Simulation summary

We ran GGA-PBE on Si2GeN4 (space group P21/m) and found that its average distance from Si to its 4 nearest neighbors is 1.752 angstrom and its average distance from Ge to its 4 nearest neighbors is 1.846 angstrom. When Sn4Si7Ge (space group Cm) is calculated with GGA-PBEsol, the average distance from Si to its 4 nearest neighbors is 2.479 angstrom and the average distance from Ge to its 4 nearest neighbors is 2.525 angstrom. When Sn$_3$SiGe$_2$O$_{12}$ (space group P2) is calculated with GGA-PBE, the average distance from Si to its 4 nearest neighbors is 1.646 angstrom and the average distance from Ge to its 4 nearest neighbors is 1.769 angstrom. We ran GGA-PBEsol on Si$_2$GeS$_6$ (space group C2) and found that its average distance from Si to its 4 nearest neighbors is 2.145 angstrom and its average distance from Ge to its 4 nearest neighbors is 2.244 angstrom.